First-principles data

* tetragonal SnSi7 [No. 115], +1% biaxial strain in the (001) plane, other dimensions held: HSE12s calculated band gap 0.8 eV
* monoclinic RbNaNb2O6 [No. 6]: TPSSh (remark: doubtful: the cell's symmetry or starting geometry may have kept it from a lower structure) calculated band gap 2.5 eV
* PbSi4C4Sn [P3m1]: DFT (r2SCAN) formation energy 0.2 eV/atom
* triclinic AlIn2GaS2Se4 [No. 1]: DFT (PBEsol) bulk modulus 27 GPa
* Ca3SeC3 [P-6m2], -2.25% uniaxial strain along [0001]: WC volume 18 Å³/atom
* monoclinic RuPSe [No. 14], at 12 GPa: N12-SX calculated band gap 1.0 eV
* monoclinic Sc2BiS [No. 12]: hybrid DFT (HSE06) volume 22 Å³/atom
* tetragonal YRuIn5 [No. 123]: hybrid DFT (HSE06) calculated band gap 0.0 eV